First-principles data

RaCoCl4 [I41/amd] by r2SCAN+U+rVV10 → magnetic moment 0.00 μB/atom
ZnAl2Se4 [I-42m] by r²SCAN → shear modulus 27.3 GPa, Young's modulus 68.5 GPa, Poisson ratio 0.25, density 4.30 g/cm³, hydrostatic bulk modulus 46.1 GPa, universal anisotropy index 1.1 [observed: ZnAl2Se4 (chalcopyrite type, I-4): density = 4.37 g/cm³; ZnAl2Se4 (defect chalcopyrite, I-4): bulk modulus = 43.7 GPa (second-order Birch-Murnaghan fit, high-pressure X-ray diffraction)]